- orthorhombic Y$_4$NS$_3$ [Cmmm]: PBEsol (remark: without LO-TO splitting) highest phonon wavenumber at q = 0 (without LO–TO splitting) 357 1/cm
- orthorhombic BaAu$_2$P$_4$ [Fddd], +1% biaxial strain in the (010) plane: PET-MAD-S 1.6 (machine-learned potential) (remark: without LO-TO splitting) highest phonon wavenumber at q = 0 (without LO–TO splitting) 443 1/cm